Simulation summary

When Ti3AlO (space group Cmcm) is calculated with r²SCAN+DMFT at 600 K with a fixed double counting, paramagnetic, the paramagnet's gap by DMFT is 0.0 eV, the mass enhancement by DMFT is 1.20, the electronic heat capacity coefficient γ by DMFT, per formula unit is 8.0 mJ/(mol K²), the instantaneous local moment by DMFT is 1.602 μB and the lasting local moment by DMFT is 0.14 μB.
When Nb4FeP (space group P4/mcc, no. 124) is calculated with PBEsol+DMFT at 600 K with a fixed double counting, paramagnetic, the paramagnet's gap by DMFT is 0.0 eV, the mass enhancement by DMFT is 1.26, the electronic heat capacity coefficient γ by DMFT, per formula unit is 21.8 mJ/(mol K²), the largest instantaneous local moment along one axis by DMFT is 1.87 μB and the paramagnet's largest lasting local moment along one axis by DMFT is 0.48 μB.
When Zr2TiC3 (space group P-3m1) is calculated with r²SCAN+DMFT at 600 K with a fixed double counting, paramagnetic, the paramagnet's gap by DMFT is 0.0 eV, the mass enhancement by DMFT is 1.01, the electronic heat capacity coefficient γ by DMFT, per formula unit is 1.9 mJ/(mol K²), the largest instantaneous local moment along one axis by DMFT is 1.45 μB and the paramagnet's largest lasting local moment along one axis by DMFT is 0.00 μB.
When TaVC (space group P3m1, no. 156) is calculated with r²SCAN+DMFT at 600 K with a fixed double counting, paramagnetic, the paramagnet's gap by DMFT is 0.0 eV, the mass enhancement by DMFT is 1.10, the instantaneous local moment by DMFT is 1.741 μB and the lasting local moment by DMFT is 0.10 μB.
In the lab, Fe5Si3 (P63/mcm) shows a band gap of 0 eV (metallic, no gap). We ran PBEsol+DMFT at 600 K with a fixed double counting, paramagnetic on xifengite (Fe5Si3) and found that its paramagnet's gap by DMFT is 0.0 eV, its mass enhancement by DMFT is 2.66, its electronic heat capacity coefficient γ by DMFT, per formula unit is 110.5 mJ/(mol K²), its largest instantaneous local moment along one axis by DMFT is 2.02 μB and its paramagnet's largest lasting local moment along one axis by DMFT is 1.13 μB.
We ran PBEsol+DMFT at 600 K with a fixed double counting, paramagnetic on Mn7F16 (space group R-3, no. 148) (double counting: fixed, bands: pbesol, kelvin: 600) and found that its paramagnet's gap by DMFT is 2.39 eV, its paramagnet's largest lasting local moment along one axis by DMFT is 4.90 μB and its largest instantaneous local moment along one axis by DMFT is 4.91 μB.
We ran PBEsol+DMFT at 600 K with a fixed double counting, paramagnetic on TiMoGe (space group Pnma, no. 62) (double counting: fixed, bands: pbesol, kelvin: 600) and found that its paramagnet's gap by DMFT is 0.0 eV, its mass enhancement by DMFT is 1.16, its electronic heat capacity coefficient γ by DMFT, per formula unit is 4.4 mJ/(mol K²), its lasting local moment by DMFT is 0.07 μB and its instantaneous local moment by DMFT is 1.736 μB.
When V5Ge4 (space group Pnma, no. 62) (u: 3.1, j: 0.48, double counting: fixed, bands: pbesol, kelvin: 600) is calculated with PBEsol+DMFT at 600 K with U = 3.1 eV, J = 0.48 eV and a fixed double counting, paramagnetic, the paramagnet's gap by DMFT is 0.0 eV, the mass enhancement by DMFT is 1.26, the electronic heat capacity coefficient γ by DMFT, per formula unit is 29.9 mJ/(mol K²), the paramagnet's largest lasting local moment along one axis by DMFT is 0.42 μB and the largest instantaneous local moment along one axis by DMFT is 1.87 μB.